Simulation summary

RPBE gives Ti transport along the coincidence interface of Rh(111) with TaN(0001) of WC type, Ta-terminated (matched at 16:13 surface cells, rotated by 13.9°, TaN strained by 1.5% and 1.5%) (remark: the same calculation in r2SCAN missed its lab check; an idealized interface) an E<sub>m</sub>(Ti_Rh–V_Rh) along [-101] of 1.62 eV and an E<sub>m</sub>(Ti_Rh–V_Rh) along [1-21] of 1.62 eV.